With PBEsol on r2SCAN+rVV10 geometries, we obtain for a freestanding 6-cation-layer (-201) slab cleaved from bulk C2/m β-Ga2O3 (indexed on a 12.2 × 3.0 × 5.8 Å cell, 2×1 cell, with 6 H2O taken up on each face per 45 Å² cell) (remark: not checked against measurements) an energy relative to the bulk β (C2/m) phase and free H2O at 0 K of -295.6 meV per cation.